Calculated properties

DFT (r2SCAN) predicts that Mg12B23C [C2, #5] (middle dopant pair) has a shortest distance between the two C atoms of 2.959 Å.

PBEsol+D3(BJ) gives Ag3ScAl2O6 [C2/m, #12] a volume of 11.5 Å³/atom.

DFT (r2SCAN) gives a neutral Sr vacancy (site 1 of 2) in Sr2LaInTe4 [P2/m, #10] (32-atom supercell) (remark: doubtful: the moment doesn't fit the electron count, so bands are partly filled on this k-mesh) a net spin moment of the cell of 1.001 μB and a largest spin moment on one atom of 0.137 μB.

DFT-PBEsol gives Tl substituting for In in In2SbBi [P-4m2, #115] (1 out of 16) a substitution energy of 0.45 eV.

PBEsol+DMFT predicts that FeRh4Si2 [R-3m] has a largest lasting moment of a d shell in the paramagnet of 2.814 μB and a largest instantaneous moment of a d shell of 2.967 μB.

DFT-PBEsol predicts that a neutral Sc vacancy (site 1 of 2) in Sc3GaAl2N6 [P-3m1] (48-atom cell) (remark: doubtful: the moment doesn't fit the electron count, so bands are partly filled on this k-mesh) has a net spin moment of the cell of 0.642 μB and a largest spin moment on one atom of 0.134 μB.

DFT (r2SCAN) gives the (100) surface of CoPd3Ni4 [I4/mmm] (3.7 Å film) a mean distance to the nearest neighbour of 2.429 Å, a distance between the film's outermost nuclei of 2.692 Å and a shortest distance between two atoms of 2.344 Å.

DFT (r2SCAN) predicts that the (001) surface of YNiO3 [Pnma] (5.1 Å film) has a surface energy of 1.43 J/m2.

DFT-PBEsol predicts that neutral interstitial Au in La2AuGe [P4/mmm, #123] (32-atom simulation cell, with respect to the elemental phases) has a defect formation energy of 0.07 eV.

rev-vdW-DF2 gives In2Te5 (diindium pentatelluride) [Cmc21, #36] an energy of formation of -0.19 eV/atom. In the lab, In2Te5 (phase not stated) shows a formation enthalpy of -191.7 kJ/mol.

hybrid DFT (HSE06) gives Sn substituting for Ge in ScNi9Ge2 [P4/mmm, #123] (1 out of 8) a density of states within about 0.4 eV of the Fermi level of 0.481 states/eV per atom.

DFT (LDA) gives a diamond cubic tin(311) slab (film thickness: 9.9 Å, termination: H) an ionization energy of 4.77 eV.

optPBE-vdW gives Pt substituting for Pd (next to 2 Pd, 6 Ru and 4 Ta) in Ta2Ru3Pd3 [Pmmm] (1 in 12) a density of states within about 0.4 eV of the Fermi level of 0.764 states/eV per atom.

DFT-PBEsol predicts that Se substituting for S (site 4 of 8) in ordered Cd0.5Zn0.5S [Pm, #6] (1 out of 16) has a lattice constant a of 6.876 Å, a lattice constant b of 3.947 Å, a lattice constant c of 13.23 Å, a mean distance from the doped site to its 4 nearest neighbours of 2.551 Å and a change in volume per atom of 0.866 %.

rMS-RPBEl gives Sr8S2TeSe5 [Immm] (remark: doubtful: it includes the strain energy of another functional's geometry) an energy of mixing from Sr4SSe3 and Sr4STe3 in the Cmmm structure of 5.409 meV/atom.

DFT-PBEsol gives VPd2 [C2/m, #12] (remark: doubtful: it relaxed to a cell whose proportions differ from the given one's by over 8%) a density of states within about 0.4 eV of the Fermi level of 0.831 states/eV per atom.